NaLi3PtO4 in P1, Cm order with 54% unlike pairs
functional: HSE
remark: doubtful: it includes the strain energy of another functional's geometry
energy relative to the Cm order with 58% unlike pairs: 39.74 meV/atom

Ta4Se3S5 in No. 8, Cm chemical order, 50% hetero-pairs
functional: HSE06+D3(BJ)
remark: doubtful: it includes the strain energy of another functional's geometry
energy relative to the Cm order with 58% unlike pairs: 1.940 meV/atom

Zn3Hg5Se4Te4 in Cm, P1 order with 50% unlike pairs
functional: PET-MAD-S 1.6 (machine-learned potential)
energy relative to the Cm order with 58% unlike pairs: 4.367 meV/atom

Nb4Se3S5 in Cm, Cm order with 50% unlike pairs
functional: OFR2
remark: doubtful: it includes the strain energy of another functional's geometry
energy relative to the Cm order with 58% unlike pairs: 0.939 meV/atom